{"formula": "beta-tellurium trioxide", "xc": "PET-OMAD-S (machine-learned potential)", "elastic stiffness c44 [GPa]": 137.2, "Poisson's ratio (Hill)": 0.146, "vL (polycrystal) [km s⁻¹]": 5.768, "vt (polycrystal) [km s⁻¹]": 3.712, "Debye temperature from elastic constants [K]": 526.7}
{"formula": "tetragonal Ca₄AsSe₂Cl", "sg": "I4/mmm", "xc": "PET-OMAD-S (machine-learned potential)", "elastic stiffness c44 [GPa]": 22.09, "Poisson's ratio (Hill)": 0.226, "vL (polycrystal) [km s⁻¹]": 4.834, "vt (polycrystal) [km s⁻¹]": 2.876, "Debye temperature from elastic constants [K]": 323.4}